First-principles data

Within DFT (r2SCAN), Au2CoSn in F-43m (remark: doubtful) is found to have a formation energy per atom of 0.2 eV atom⁻¹.

Within RPA@PBEsol, cubic TiVCo4 in No. 216 (remark: doubtful: it includes the strain energy of another functional's geometry) is found to have a formation energy per atom of 0.0 eV atom⁻¹.

monoclinic C5H4I2OS2 in No. 15 was studied in HSE06+D3(BJ), where its formation energy per atom equals -0.2 eV atom⁻¹.

CaCo2Ga2 in I4/mmm was studied in LAK (remark: doubtful: it includes the strain energy of another functional's geometry), where its formation energy per atom equals 0.0 eV atom⁻¹.

Within hybrid DFT (HSE06), YLa3O6 in R-3 is found to have a formation energy per atom of -3.6 eV atom⁻¹.

Ga2Sc4N3P3 in P3m1 was studied in DFT (PBEsol), where its formation energy per atom equals -0.9 eV atom⁻¹.

triclinic Ge2BiSbTe5 in No. 1 was studied in DFT (r2SCAN), where its formation energy per atom equals -0.1 eV atom⁻¹.

monoclinic K2InGaSb2 in No. 8 was studied in PET-MAD-S 1.6 (machine-learned potential), where its formation energy per atom equals -0.5 eV atom⁻¹.

tetragonal MnRu3Al2 in No. 123 was studied in DFT (r2SCAN) (remark: not the ground state), where its formation energy per atom equals -0.5 eV atom⁻¹.

Sc4CoGa3 in Pmm2 was studied in BEEF-vdW (remark: doubtful: it includes the strain energy of another functional's geometry), where its formation energy per atom equals -0.5 eV atom⁻¹.

V2Hf2S5Se3 in Pm was studied in DFT (LDA) (remark: doubtful: it includes the strain energy of another functional's geometry), where its formation energy per atom equals -1.2 eV atom⁻¹.

Within DFT (PBEsol), tetragonal MgFe2B2 in No. 139 is found to have a formation energy per atom of -0.2 eV atom⁻¹.

rhombohedral Ta2V3W in No. 166 was studied in r2SCAN+D3(BJ)-ATM, where its formation energy per atom equals -0.2 eV atom⁻¹.

Within DFT (LDA), NaClF6 in R-3 is found to have a formation energy per atom of -1.4 eV atom⁻¹.

Within r2SCAN+D3(BJ), tetragonal Mo3Pt5 in No. 123 is found to have a formation energy per atom of -0.3 eV atom⁻¹.

monoclinic SnBiTe3 in No. 11 was studied in hybrid DFT (HSE06) (remark: doubtful: it includes the strain energy of another functional's geometry), where its formation energy per atom equals -0.2 eV atom⁻¹.

Within DFT (PBEsol), tetragonal Y2CoNi in No. 123 is found to have a formation energy per atom of -0.2 eV atom⁻¹.

Within PET-OMat-S (machine-learned potential), NaBaAgHfS4 in I-4 is found to have a formation energy per atom of -1.3 eV atom⁻¹.

Within RPA@r2SCAN, tetragonal ScNbP2 in No. 123 is found to have a formation energy per atom of -1.1 eV atom⁻¹.

Within r2SCAN+rVV10, trigonal TaWSi3C5 in No. 156 (remark: doubtful: it includes the strain energy of another functional's geometry) is found to have a formation energy per atom of 0.0 eV atom⁻¹.

Within DFT (r2SCAN), orthorhombic K3Na6SbAs2O12 in No. 23 is found to have a formation energy per atom of -1.9 eV atom⁻¹.

Within PET-OMAD-S (machine-learned potential), trigonal ScTi2N3 in No. 164 is found to have a formation energy per atom of -2.0 eV atom⁻¹.

rhombohedral LiScPb2O6 in No. 146 was studied in MS-B86bl (remark: doubtful: it includes the strain energy of another functional's geometry), where its formation energy per atom equals -1.5 eV atom⁻¹.

monoclinic Ag2Au3In in No. 5 was studied in optPBE-vdW, where its formation energy per atom equals -0.1 eV atom⁻¹.